amorphous Ni84Hf11Mo5 was studied in r²SCAN (remark: a learned potential made the glass; the density missed its lab check), where its mean coordination by solid-angle shells equals 12.028 and its mean bond length by solid-angle shells equals 2.544 Å.